Calculated properties

Formula & Symmetry & System & Theory & Remark & Result \\
\hline
In3AsSb2 & I-4m2 & under biaxial strain of +2.25% in the (001) plane, other dimensions fixed & PET-MAD-S 1.6 (machine-learned potential) & - & softest optical mode frequency at q = 0 (negative if unstable) 44.04 cm-1 \\
Ga3PAsSb & P3m1 & ε_biax = +0.75% in the (0001) plane & PET-OMat-S (machine-learned potential) & - & V/N 25.1 Å^3/atom \\
BiPbAu4 & F-43m & ε_biax = +1.6% in the (001) plane & MACE-MPA-0 (machine-learned potential) & - & elastic strain energy 1.585 meV atom⁻¹; avg. in-plane stress (+ = tension) 0.692 GPa \\
Pb3HfTi2O9 & P4/mmm & - & GGA-PBE & doubtful & harmonic average of the effective mass of holes over crystal directions 0.440 m_e \\
TiC2O6 & C222 & - & SevenNet-l3i5 (machine-learned potential) & without LO-TO splitting & highest Γ-point phonon frequency 1261 cm-1 \\
Re3TaS4Te4 & R3m & - & LDA & - & E_f -0.57 eV per atom \\
Pd6PtFe & Cmcm & - & r²SCAN & - & magnetization M 0.73 μB/atom \\
monoclinic TaLaO4 & P21/c & - & GGA-PBEsol & - & shortest center-to-vertex distance in the O coordination polyhedron 1.925 Å; longest O bond length in the first coordination shell 2.038 Å \\